DFT results

| Crystal | Case | Method | Remark | Thermodynamic threshold energy at 0 K [eV] |
|---|---|---|---|---|
| dipolar dissociation (DD) channel e⁻ + PtOBr2 → O⁻ + [PtBr2]⁺ + e⁻ (gas phase) | - | PBE0-D3(BJ)//ωB97X-D3(BJ) | not checked against measurements; a ground state's spin is unsure | 11.21 |
| gas-phase dissociative electron attachment e⁻ + GeH2(tBu) → GeH2 + tBu⁻ | - | B2GP-PLYP-D3(BJ)//ωB97X-D3(BJ) | not checked against measurements | 2.01 |
| dissociative electron attachment to gas-phase LaBr2 yielding LaBr⁻ + Br | - | ωB97M-V//ωB97X-D3(BJ) | not checked against measurements | 3.52 |
| gas-phase dissociative ionization e⁻ + BMe(NMe3) → BMe⁺ + NMe3 + 2 e⁻ | - | r²SCAN-D4//ωB97X-D3(BJ) | not checked against measurements | 9.02 |
| gas-phase dissociative ionization e⁻ + AlH3(NMe3) → AlH2(NMe3) + H⁺ + 2 e⁻ | - | PBE0-D3(BJ)//ωB97X-D3(BJ) | not checked against measurements | 17.18 |
| the gas-phase dissociative ionization e⁻ + Pd(allyl)(OH) → Pd(allyl)⁺ + OH + 2 e⁻ | - | CCSD(T)//ωB97X-D3(BJ) | not checked against measurements | 9.86 |
| gas-phase DI channel e⁻ + CrOCl2 → 2e⁻ + CrOCl⁺ + Cl | - | CCSD(T)//ωB97X-D3(BJ) | not checked against measurements; some of this molecule's thresholds have a large triples correction; a ground state's spin is unsure; spin-contaminated | 12.90 |
| formation of the SiH3⁺/SiF2⁻ ion pair in electron collisions with free Si(SiH3)F2 molecules | - | PBE0-D3(BJ)//ωB97X-D3(BJ) | not checked against measurements | 9.14 |
| the gas-phase dissociative electron attachment e⁻ + CClI2 → CClI + I⁻ | - | CCSD(T)//ωB97X-D3(BJ) | not checked against measurements | -1.25 |
| gas-phase dissociative electron attachment e⁻ + i-C3F7I → CF3CFI + CF3⁻ | parent molecule: heptafluoro-2-iodopropane | r²SCAN-D4//ωB97X-D3(BJ) | not checked against measurements | 1.86 |
| the gas-phase ion-pair formation e⁻ + GeMe3(OPh) → GeMe2(OPh)⁺ + CH3⁻ + e⁻ | - | ωB97M-V//ωB97X-D3(BJ) | not checked against measurements | 9.74 |
| the gas-phase dissociative electron attachment e⁻ + MnCp(OH) → MnCp⁻ + OH | - | r²SCAN-D4//ωB97X-D3(BJ) | not checked against measurements | 3.72 |
| gas-phase dissociative ionization e⁻ + MoCp(NH2) → MoCp⁺ + NH2 + 2 e⁻ | - | r²SCAN-D4//ωB97X-D3(BJ) | not checked against measurements | 10.02 |
| gas-phase ion-pair formation e⁻ + SiCpF → SiCp⁺ + F⁻ + e⁻ | - | r²SCAN-D4//ωB97X-D3(BJ) | not checked against measurements | 8.01 |
| gas-phase dissociative ionization e⁻ + ZnH(OMe) → Zn(OMe) + H⁺ + 2 e⁻ | - | B2GP-PLYP-D3(BJ)//ωB97X-D3(BJ) | not checked against measurements | 16.93 |
| gas-phase dissociative ionization e⁻ + TeMe(SMe) → Te(SMe) + CH3⁺ + 2 e⁻ | - | ωB97M-V//ωB97X-D3(BJ) | not checked against measurements | 11.88 |
| the gas-phase dissociative ionization e⁻ + GeH2(GeH3) → GeH2⁺ (as loosely held pieces) + GeH3 + 2 e⁻ | - | r²SCAN-D4//ωB97X-D3(BJ) | not checked against measurements | 10.97 |
| the gas-phase dissociative ionization e⁻ + RhCp(C2Me2)(CO) → Rh(C2Me2)(CO) + Cp⁺ + 2 e⁻ | C2Me2: 2-butyne | r²SCAN-D4//ωB97X-D3(BJ) | not checked against measurements | 11.51 |
| electron-attachment-induced cleavage of vapor-phase As(O)H2 into neutral As(O)H and the atomic hydrogen anion | - | r²SCAN-D4//ωB97X-D3(BJ) | not checked against measurements | 1.17 |
| the gas-phase dissociative electron attachment e⁻ + SnCl4 → SnCl3 + Cl⁻ | - | r²SCAN-D4//ωB97X-D3(BJ) | not checked against measurements | -0.11 |
| gas-phase DEA channel Te(SiH3)Cl + e⁻ → TeCl⁻ + SiH3 | - | CCSD(T)//ωB97X-D3(BJ) | not checked against measurements | 0.16 |
| formation of the N2⁺/Ru(CO)2⁻ ion pair in electron collisions with free Ru(CO)2(N2) molecules | - | ωB97M-V//ωB97X-D3(BJ) | not checked against measurements; unsure, as CCSD(T) disagrees | 15.55 |
| the gas-phase dissociative electron attachment e⁻ + MoCp(CO)(NO) → Mo(CO)(NO) + Cp⁻ | - | PBE0-D3(BJ)//ωB97X-D3(BJ) | not checked against measurements; the double hybrid and the other functionals disagree; a ground state's spin is unsure | 2.68 |
| gas-phase ion-pair formation e⁻ + In(allyl) → In⁺ + allyl⁻ + e⁻ | - | r²SCAN-D4//ωB97X-D3(BJ) | not checked against measurements; a structure keeps a stray imaginary mode | 7.38 |